Within MACE-MPA-0 (machine-learned potential), Ca8Ga2Si (No. 12) (remark: without LO-TO splitting) is found to have a highest Γ-point phonon frequency of 192 cm^-1. Co on the Ir site in IrAl3 (No. 194) (25% Co) was studied in rMGGAC, where its electronic DOS in a window of about ±0.4 eV centered on the Fermi energy equals 0.181 states/eV per atom. Within GW (G0W0@r²SCAN), a SrAgTeF(100) slab (No. 129) (4.3 Å film) is found to have a calculated lowest direct band-gap energy E_dir of 2.836 eV. an Au8Al(100) slab (No. 12) (8.8 Å film) was studied in HSE06 (remark: doubtful), where its electronic DOS in a window of about ±0.2 eV centered on the Fermi energy equals 0.228 states/eV per atom. Zr2NbCN2 (No. 139) was studied in PBEsol, where its C33 equals 557.6 GPa, its C44 equals 136.5 GPa, its polycrystalline Poisson's ratio ν (Hill average) equals 0.238, its polycrystalline longitudinal elastic wave velocity v_l equals 8.256 km/s, its v_t (polycrystal) equals 4.839 km/s and its Debye temperature Θ_D from the average sound velocity equals 706.1 K. Within LDA+U, Co on the Cu site in CaCu2O2 (No. 141) (25% Co) is found to have a net spin magnetic moment per cell of 2 μ_B and a maximum spin magnetic moment on a single atom of 2.022 μ_B. The neutral Eu vacancy in EuHgSnS4 (No. 40) (28-atom cell, from the pure elements) was studied in r²SCAN, where its formation energy E_f equals 5.91 eV. Within PBEsol, the (100) surface of Cs2OsCl5Br (I4mm) (3.6 Å film) is found to have an electronic DOS in a window of about ±0.2 eV centered on the Fermi energy of 0.872 states/eV per atom, a spin polarisation near the Fermi level of -100 % and a maximum spin magnetic moment on a single atom of 1.227 μ_B. La4Pd3PtSi4 (No. 5) was studied in AM05 (remark: doubtful: it includes the strain energy of another functional's geometry), where its formation energy referenced to the I41md phases of LaPdSi and LaPtSi equals -1.659 meV per atom. Within PBEsol, In on the Po site in Rb2PoBr6 (No. 225) (1 in 4) (remark: doubtful: the cell isn't fully relaxed) is found to have a substitution energy E_sub of -0.03 eV. Zn on the Al site (next to 3 P and 1 Sb) in Al5PAsSb3 (No. 160) (1 in 20) was studied in LDA, where its calculated width of the largest electronic gap close to E_F equals 0.434 eV and its calculated energy separation between the highest filled and lowest empty states equals 0.000 eV. The (11-20) surface of BaMoSbO6 (P312) (8.1 Å film) was studied in r²SCAN, where its avg. NN distance r_NN equals 1.953 angstrom, its film thickness measured between the outermost atomic centers equals 7.769 angstrom and its shortest interatomic distance equals 1.704 angstrom.